Calculated properties

We ran r2SCAN+rVV10 on CuIn4O3(OH)9 in P1 and found that its net magnetic moment μ is 0.00 μ_B/atom.

When PdTa2O7 in Cmmm is calculated with r2SCAN+rVV10, the net magnetic moment μ is 0.00 μ_B/atom.

When CaLaNi4Pt6 in P6/mmm is calculated with DFT (r2SCAN), the net magnetic moment μ is 0.00 μ_B/atom.

When Al2WO5 in C2 is calculated with DFT (r2SCAN) (remark: the magnetic order is undecided), the net magnetic moment μ is 0.05 μ_B/atom.

When TcAs4 in C2/c is calculated with hybrid DFT (HSE06), the net magnetic moment μ is 0.00 μ_B/atom.

When Ni2WO5 in P-1 is calculated with r2SCAN+U, the net magnetic moment μ is 0.00 μ_B/atom.

We ran DFT (r2SCAN) on SbSe3 in P-1 and found that its net magnetic moment μ is 0.00 μ_B/atom.

We ran DFT (r2SCAN) on BaMg3O4 in Cm and found that its net magnetic moment μ is 0.00 μ_B/atom.